SG4 gives the point defect Ag$_{\mathrm{Ir}}$ (site 1 of 2) in tetragonal Al$_2$CuIr$_2$MnZr$_2$ (P$\bar{4}$m2, #115) (1 in 8) (remark: doubtful: it includes the strain energy of another functional's geometry) a substitution energy of 2.3 eV.
hybrid DFT (HSE06) predicts that the (11-20) surface of Ba3SnN (P63/mmc) (11.3 Å film) has a work function of 2.2 eV.
HSE12s predicts that CoCuSn2 (P-6m2) has a calculated band gap of 0.0 eV.
N12 gives monoclinic AlCo$_2$Si (P2$_1$, #4) a calculated band gap of 0.0 eV.
DFT (PBEsol) predicts that PtCoRh4Al6 (Amm2) has a mean distance from Rh to its 8 nearest neighbours of 2.574 Å.
SG4 gives a (010)-oriented orthorhombic Ga$_5$P$_2$AsSb$_2$ surface (Imm2, #44) (8.1 Å film) an electron affinity of 4.0 eV.
hybrid DFT (HSE06) gives a sheet of TiHf$_2$Se$_2$Te$_4$ a work function of 5.0 eV.
HSE12 predicts that a neutral Te vacancy (site 3 of 5) in Ge8SSe2Te5 (P1) (48-atom cell) (remark: doubtful) has a calculated widest gap near the Fermi level of 0.466 eV and a calculated gap between filled and empty levels of 0.466 eV.
DFT (r2SCAN) gives the point defect V$_{\mathrm{Bi}}$ (q = 0) (site 2 of 4) in tetragonal Bi$_8$Ag$_3$Ca$_4$ (P$\bar{4}$m2, #115) (30-atom cell, from the pure elements) (remark: doubtful: it includes the strain energy of another functional's geometry) a defect formation energy of 0.0 eV.
DFT-LDA predicts that a (11$\bar{2}$0)-oriented hexagonal IrB$_3$ surface (P$\bar{6}$m2, #187) (4.4 Å film) has a work function of 5.6 eV.
r2SCAN+rVV10 predicts that the point defect Hg$_{\mathrm{Cu}}$ (site 1 of 2) in orthorhombic Cu$_3$SbS$_4$ (Pmn2$_1$, #31) (1 in 12) (remark: doubtful: it includes the strain energy of another functional's geometry) has a substitution energy of 0.6 eV.
r2SCAN+SOC gives CsRbBr2F2 (I4mm) (remark: doubtful: it includes the strain energy of another functional's geometry) an energy of formation of -2.0 eV/atom.
hybrid DFT (HSE06) gives the point defect V$_{\mathrm{S}}$ (q = 0) in rhombohedral NbCu$_3$S$_3$Se (R3m, #160) (32-atom cell, from the pure elements) (remark: doubtful: it includes the strain energy of another functional's geometry) a defect formation energy of 3.8 eV.
r2SCAN+D3(BJ)-ATM predicts that the point defect S$_{\mathrm{C}}$ (6-fold site) in rhombohedral Al$_4$C$_3$ (1 in 21) has a substitution energy of 1.5 eV.
MACE-MPA-0 (machine-learned potential) gives the point defect Cu$_{\mathrm{Bi}}$ (q = 0) in tetragonal Bi$_2$CuPd$_9$ (P4/mmm, #123) (24-atom cell, from the pure elements) a defect formation energy of 1.1 eV.
PET-OMat-S (machine-learned potential) gives tetragonal Y$_4$CS$_3$ (I4/mmm, #139) a volume of 20 Å³/atom.